Ag2 Cd1 Mg1 Sc2 Te6 [P1] was studied in PBEsol, where its bulk modulus equals 42 GPa.

Ta4Mo [R-3m] was studied in PBEsol, where its bulk modulus equals 221 GPa.

Within PBEsol, Ca1 La1 Si2 [Pmc2_1] is found to have a bulk modulus of 67 GPa.

Br3 Cs1 In1 [Imm2] was studied in PBEsol, where its bulk modulus equals 6 GPa.

Within HSE06, Cu1 Ge1 Y1 [P6_3mc] is found to have a bulk modulus of 85 GPa.

Ta2Nb3VN6 [P-6m2] was studied in PBEsol, where its bulk modulus equals 346 GPa.

Within HSE06, Al2 Co3 Zn1 [P4/mmm] is found to have a bulk modulus of 191 GPa.

Within HSE06+D3(BJ), Mo2 Se6 Ti1 [P3m1] is found to have a bulk modulus of 62 GPa.

Within PBEsol, Zr2Zn2Sn [Cmmm] is found to have a bulk modulus of 116 GPa.

Al1 As5 Ga2 In2 [Imm2] was studied in PBEsol, where its bulk modulus equals 64 GPa.

Pb3 Si4 [R-3m] was studied in PBEsol, where its bulk modulus equals 50 GPa.

Hf2Ti2N3 [I4/mmm] was studied in MACE-MPA-0 (machine-learned potential), where its bulk modulus equals 228 GPa.

Cd3 Mg1 S2 Se1 Te1 [Pm] was studied in PBEsol, where its bulk modulus equals 52 GPa.

Al2 Ti3 [R-3m] was studied in PET-OMat-S (machine-learned potential), where its bulk modulus equals 111 GPa.

Within PET-OMat-S (machine-learned potential), Au1 Cu1 Ru1 V1 [Pmmm] is found to have a bulk modulus of 189 GPa.

Within PET-OMat-S (machine-learned potential), As2 Ga5 N2 P1 [R3m] is found to have a bulk modulus of 81 GPa.

Within PET-MAD-S 1.6+D3(BJ) (machine-learned potential), SnPtS2Se2 [C2/m] is found to have a bulk modulus of 42 GPa.

Br3 Cl3 Cs2 Li4 [I222] was studied in PET-OMAD-S (machine-learned potential), where its bulk modulus equals 20 GPa.

Within HSE12, Br4 Cl2 Cs1 Rb5 [C2/m] is found to have a bulk modulus of 13 GPa.

Within PET-MAD-S 1.6 (machine-learned potential), C2 Ge5 Sn1 [R3m] is found to have a bulk modulus of 80 GPa.

CoPt8 [I4/mmm] was studied in PBEsol, where its bulk modulus equals 279 GPa.

Ag4 Cu1 Rh1 [Pmmm] was studied in PBEsol, where its bulk modulus equals 145 GPa.

As1 Sc2 [P4/nmm] was studied in PET-MAD-S 1.6 (machine-learned potential), where its bulk modulus equals 77 GPa.

Within PBEsol, O6 Sr2 Te1 Zn1 [C2/m] is found to have a bulk modulus of 135 GPa.